Crystal & Space group & Method & Calculated band gap [eV] \\
\hline
SnCdMgS₃ & Cm, monoclinic & PBEsol & 0.52 \\
Na₂Mg₂AsBi & P4mm, tetragonal & HSE06 & 0.84 \\